formula & space group & theory & result \\
\hline
tetragonal Tl2TiI5Br & I4mm & r2SCAN+rVV10 & electric field gradient V$_{zz}$ at Tl 2.26 ×10²¹ V/m²; EFG asymmetry (Tl) 0.32; electric field gradient V$_{zz}$ at Ti -2.83 ×10²¹ V/m²; EFG asymmetry (Ti) 0.00; Ti quadrupolar coupling constant C$_{Q}$ (absolute value) 16.9 MHz; max. NQR freq. (Ti) 3.62 MHz \\
Pb2FeO2BrCl & Cm & r2SCAN+U+rVV10 shifted to the HSE06 gap & lowest photon energy with direct absorption coefficient α$_{dir}$ ≥ 1 μm⁻¹ 3.28 eV; computed onset–gap separation (E$_{onset}$ − E$_{gap}$) 0.59 eV; lowest photon energy with direct absorption coefficient α$_{dir}$ ≥ 10 μm⁻¹ 4.15 eV; absorption coefficient at 589 nm from direct transitions 0.00 per μm; ideal solar cell efficiency for a 0.5 μm thick absorber with direct absorption only 2.1 % \\
hexagonal HfRhSn & P$\bar{6}$2m & r2SCAN & B$_{0}$ 163 GPa \\
monoclinic Zr$_{2}$Ti$_{3}$S$_{2}$ & C2/m & r2SCAN & bare Drude plasma energy 2.75 eV; minimum principal-axis bare plasma energy ħω_p,min 2.40 eV; lowest plasmon frequency 20.17 eV; solar absorptivity of the opaque material 42 %; T$_{vis}$ of a 10 nm film 21 %; spectral width of the indefinite-permittivity range 0.00 eV \\
Ti(HAsO4)2·H2O & P21/c & r2SCAN+SOC & r2SCAN+SOC band gap 3.60 eV \\
monoclinic C$_{16}$H$_{8}$MnN$_{10}$O$_{4}$ & P2$_{1}$/c & r2SCAN+rVV10 & magnetization M 0.13 μB/atom \\
orthorhombic Sc$_{2}$HfCo & Cmcm & r2SCAN & magnetization M 0.00 μB/atom \\
monoclinic C$_{13}$H$_{8}$ClCuN$_{5}$O & P2$_{1}$/m & r2SCAN+rVV10 & number of 3d electrons per copper atom in filled states 9.3; occupied Cu 3d band center relative to the valence band maximum -2.28 eV; number of 2p electrons per carbon atom in filled states 2.6; occupied C 2p band center relative to the valence band maximum -5.37 eV; number of 2p electrons per oxygen atom in filled states 4.7; occupied O 2p band center relative to the valence band maximum -2.46 eV \\
V2WRh9 & R-3m & r2SCAN & absorption cross section per unit volume of a small sphere in water from 400 to 700 nm 5.2 μm²/μm³; absorption cross section per unit volume of a small sphere in water from 700 to 1350 nm 2.0 μm²/μm³ \\
Rb2Pt3US6 & Fmmm & r2SCAN & CBM effective mass 2.00 mₑ \\
orthorhombic Cs$_{2}$OsBr$_{2}$F$_{4}$ & Fmmm & r2SCAN+rVV10 & average Bader charge of Cs 0.90 e; average Bader charge of Os 1.94 e; average Bader charge of Br -0.47 e; average Bader charge of F -0.70 e \\
triclinic C$_{6}$H$_{5}$AsN$_{2}$S$_{2}$ & P$\bar{1}$ & r2SCAN+rVV10 & shear modulus μ 4.5 GPa; Young's modulus of elasticity 12.1 GPa; Poisson ratio 0.33; theoretical density 2.03 g/cc; bulk modulus under hydrostatic loading 11.5 GPa; universal anisotropy factor A$_{U}$ 4.3 \\